Crystal, Space group, Case, Method, Work function Φ [eV], expt.
SrMg2Y, P4/mmm, "(110) surface, 5.6 Å film", LDA, 3.29, -
orthorhombic NiCu5 intermetallic, Amm2, "(010) face, 6.3 Å thick film", PBEsol, 4.56, -
monoclinic V6Mo intermetallic, C2/m, "(100) face, 17.8 Å thick film", r2SCAN, 4.00, -
cubic ZrBi intermetallic, P213, "(001) face, 11.5 Å thick film", HSE06, 3.99, -
tetragonal yttrium cobalt silicide YCo2Si2, I4/mmm, "(100) face, 7.7 Å thick film", r2SCAN, 4.28, -
HfRhNiSn, F-43m, "(110) surface, 6.7 Å film", HSE06, 4.03, -
V10Mo, C2/m, "(100) surface, 5.3 Å film", r²SCAN+D3(BJ)-ATM, 3.62, -
NpAsTe, P4/nmm, "(100) surface, 8.1 Å film", PBEsol, 4.00, -
monoclinic Mg2Au9 intermetallic, C2/m, "(001) face, 6.2 Å thick film", WC, 4.86, -
MnP-type nickel monosilicide, -, "(001) face, 5.5 Å thick film", r2SCAN, 4.35, NiSi (Pnma): work function 4.82 eV
Ir2Co, C2/m, "(100) surface, 4.7 Å film", r2SCAN, 5.04, -
trigonal titanium cobalt nickel silicide Ti2CoNi2Si4, P3m1, "(11-20) face, 5.8 Å thick film", BEEF-vdW, 4.55, -
WSi2C3, Imm2, "(100) surface, 7.6 Å film", r2SCAN, 4.75, -
tetragonal PtNi4Cu4 intermetallic, I4/mmm, "(110) face, 10.7 Å thick film", r2SCAN, 4.86, -
orthorhombic potassium palladium sulfide K2PdS2, Immm, "(100) face, 5.4 Å thick film", HSE06, 2.56, -
Mg3Zr4 intermetallic, -, "(101) film, parent-cubic {771} orientation, with a thickness of about 9 Å", PBEsol, 3.48, -
RuIr3, P4/mmm, "(110) surface, 7.6 Å film", r²SCAN+SOC, 5.46, -
Sc3NiZn2, Cmmm, "(100) surface, 11.6 Å film", LDA, 3.74, -
Pd5Se, C2/m, "(010) surface, 8.7 Å film", r²SCAN+D3(BJ), 4.97, -
yttrium niobium boride YNb2B6, -, "(10-10) film, ~14 Å slab cut parallel to the {11-20} planes of the hexagonal parent structure", TM, 4.99, -
tantalum tungsten titanium carbide Ta2WTiC4, -, "(100) film, ≈9 Å thick, Ti → Zr substitution at the outermost Ti sites", PBEsol, 3.50, -
IrNiCu2, P4mm, "(110) surface, 7.4 Å film", HSE12s, 4.70, -
V5Cr3 intermetallic, -, "(110) film, around 8 Å in thickness", LDA, 4.62, -
hexagonal Hf4GePN2, P-6m2, "(11-20) face, 8.2 Å thick film", r²SCAN+SOC, 3.56, -